At the PBEsol level, Pb2CaMoO6 (C2/m) shows a speed of sound (shear waves, polycrystal) of 2.197 km/s and a Debye characteristic temperature from elastic data of 305.5 K.
At the SevenNet-l3i5 (machine-learned potential) level, Ta3NbNi4Ga4 (P-43m) shows a speed of sound (shear waves, polycrystal) of 1.484 km/s and a Debye characteristic temperature from elastic data of 200.9 K.